First-principles data

Within r2SCAN+rVV10, a surface W atom (bonded to 10 W, and to C of the adsorbate; level with the adsorbate-free surface's top heavy atom) beside the adsorbed product of the step NMe2* → NMe* + CH3* (earlier: NMe2 is adsorbed alone) on bare W(110) surface (0.88 nm⁻² coverage) (remark: the product may have lower forms) is found to have a smallest bond length d(W–W) of 2.69 Å, a W-W bond length (max) of 3.15 Å and a surface–adsorbate W–C bond length of 2.26 Å.